DFT results

compound & space group & case & functional & remark & net magnetization [μB/atom] \\
\hline
CuPd3Fe2 & #123 & using the Fe2Pd3Au cell parameters & HSE06 & - & 1.28 \\
Ir4EuSrGe4 & #65 & - & r2SCAN & - & 0.69 \\
Au5V & #38 & - & r2SCAN & - & 0.46 \\
LaPdMnGe2 & I-4m2 & -1% biaxial strain in the (110) plane & r2SCAN+rVV10 & - & 0.82 \\
Rh4MnTa3 & #139 & - & r2SCAN+SOC & - & 0.44 \\
AlIrFeTa & #216 & - & HSE06 & - & 0.25 \\
CoPtSi & #216 & using the PtPdSi cell parameters & r2SCAN & - & 0.14 \\
VCrB4 & Pmmm & - & LDA (VWN) & - & 0.12 \\
CaCr2As2 & P-3m1 & - & HSE06 & not the ground state & 1.60 \\
MnGaSn & I4mm & +1% biaxial strain in the (001) plane & LDA (VWN) & - & 0.00 \\
V2CuTe4 & #12 & - & r2SCAN+rVV10 & - & 0.55 \\
AlTiIrNb & #216 & - & OFR2 & not the ground state & 0.70 \\
Co2Ni3Cu & P4/mmm & - & optB88-vdW & - & 0.82 \\
AlNi5 & #65 & - & HSE12s & doubtful: the cell isn't fully relaxed & 0.69 \\
manganese(II) telluride (MnTe) & #36 & under biaxial strain of -2.4% in the (100) plane & PBEsol & - & 0.00 \\
Al2Rh3Fe & #123 & -1.5% uniaxial strain parallel to [100] & LDA & - & 0.66 \\
CoSc2Mg2 & #139 & - & HSE06 & - & 0.23 \\
CoLaBaO4 & #107 & - & PBEsol+SOC & - & 0.36 \\
Ir2CoGa & P4/mmm & - & PBEsol & not the ground state & 0.36 \\
RhIrMnW & #119 & - & LDA & not the ground state & 0.57 \\
GaNiLu & #187 & using the LaNiGa cell parameters & optB86b-vdW & - & 0.00 \\
Co2AgGa2 & P-3m1 & - & PBEsol+SOC & - & 0.05 \\
AlCoTi2 & #216 & - & WC & - & 0.50 \\
Gd2Si2O7 & C2/m & -0.75% biaxial strain in the (100) plane & PBEsol & - & 1.27 \\